DFT results

Formula, Symmetry, System, Method, Result
LiIrTe2 (lithium iridium telluride), "P63/mmc, hexagonal", -, DFT-PBEsol, volume 24 Å³ per atom
Cs2MoOBr5, I4mm, "+3% biaxial strain in the (001) plane, other dimensions held", DFT-PBEsol, net magnetic moment 0.1 μB per atom